Calculated properties

Compound	Space group	Case	Method	Remark	Result
MgHgO2	C2/c, no. 15	-	GGA-PBEsol	-	elastic Debye temperature θ_D 316.3 K
MoPt2Zn	P4/mmm	on the lattice of MoRh2Zn	GGA-PBEsol	without LO-TO splitting	highest optical phonon frequency at Γ 256 cm-1
ZrSi2CGe2	Imm2, no. 44	-1.5% biaxial strain in the (100) plane	HISS	-	V/N 18.3 Å³ per atom
Mg2TiO4	C2/m, no. 12	-	OFR2	-	V/N 11.5 Å³ per atom
Rb4Na2AsP	P-6m2, no. 187	on the lattice of K4Na2AsP	PBEsol+D3(BJ)	-	calculated E_g^dir 0.459 eV
FrTl2NbS4	I-42m, no. 121	+1.6% uniaxial strain along [110], other dimensions held	r2SCAN+D3(BJ)-ATM	-	mean electronic dielectric constant ε_∞ 4.967; long-wavelength refractive index n_∞ averaged over polarisation directions 2.229
full-Heusler YPd2Sn	-	-	MACE-MPA-0 (machine-learned potential)	-	wavenumber of the lowest-lying optical phonon at the Brillouin zone centre (negative if imaginary) 65.40 cm-1
Pd2AuZn3	P4/mmm, no. 123	-	GGA-PBEsol	-	ρ 11.76 g/cm³; mean NN distance 2.642 angstrom; unit-cell parameter a 2.907 angstrom; lattice parameter c 10.13 angstrom; Pd-site bond length averaged over the 12 nearest neighbours 2.718 angstrom
Na2PdS2	Cmc21, no. 36	-	GGA-PBEsol	-	hole effective mass m_h* harmonically averaged over directions 1.690 mₑ; polycrystalline shear modulus in the Voigt-Reuss-Hill approximation 16.43 GPa; polycrystalline Young's modulus (Hill) 43.58 GPa; Poisson's ratio from the Hill-averaged bulk and shear moduli 0.326; aggregate compressional wave velocity V_P 4.180 km/s
Ta2ZnAl	Amm2, no. 38	+2% biaxial strain in the (001) plane	HSE	-	calculated band gap 0.00 eV
LaY5Al4	P4/mmm, no. 123	-	GGA-PBEsol	-	wavenumber of the lowest-lying optical phonon at the Brillouin zone centre (negative if imaginary) 56.33 cm-1
CrRh	Pmma, no. 51	at 6 GPa	r²SCAN	-	density of electronic states g(E) within roughly 0.2 eV on either side of the Fermi level 0.976 states/eV per atom; Fermi velocity averaged over the Fermi surface 3.669 10⁵ m/s
ZrTi2Pt3Si3	P3m1, no. 156	-1% biaxial strain in the (0001) plane	GGA-PBEsol	without LO-TO splitting	highest optical phonon frequency at Γ 331 cm-1
ScSbO4	Cmmm, no. 65	-	GGA-PBEsol	-	CBM effective mass 0.33 mₑ
2H-SiGe	-	-	r²SCAN	-	unit-cell parameter a 3.904 angstrom; lattice parameter c 6.450 angstrom; ρ 3.930 g/cm³; mean NN distance 2.396 angstrom; shortest bond length from Si to its first coordination sphere 2.396 angstrom; first-shell Si bond distance (max.) 2.413 angstrom
CsTaF3	Pm-3m, no. 221	-	HSE	-	E_form -1.76 eV atom⁻¹